With VASP (r2SCAN) with the Fermi model, we obtain for annealed Ge (top layer: 30 nm, Ga 3.1×10²⁰/cm³, substrate: P 1×10¹⁷/cm³, anneal: 630 °C, 20 s) an active dopant at the surface of 30.8 10¹⁹ cm⁻³.
Calculations on 55 nm of Si with 1×10²¹ cm⁻³ P on 5×10¹⁸ cm⁻³ B, after 0.001 s at 1250 °C with 1.5 times the interstitials with r2SCAN solubility by mass action in a pair-diffusion simulation yield an active dopant at the surface of 33.8 10¹⁹ cm⁻³.